* reaction cyclo[CCCHCHCH]* → CCHCHCHC* on Mo(110) precovered with 10.7 O per nm², simulation cell of 1.12 nm² in the surface plane: harmonic transition-state theory on RPBE//rev-vdW-DF2 (remark: the layer rearranges into a higher form than its reference, and a lower one may exist; the layer has a lower arrangement that the search missed; the barrier may be far too high, as the path may not begin at the reactant's lowest pose) log10 of the reverse rate constant in s⁻¹ at 300 °C 5.0